{"formula": "rutile SnO2", "sg": "P42/mnm", "case": "substitutional Zn on the Sn site, charge -2", "xc": "r²SCAN", "distance from Zn to O (the 2 nearest O) [Å]": 2.09, "stretching force constant between Zn and O (the 2 nearest O) [eV/Å²]": 2.2, "distance from Zn to O (the 3rd to 6th nearest O) [Å]": 2.11, "stretching force constant between Zn and O (the 3rd to 6th nearest O) [eV/Å²]": 1.7}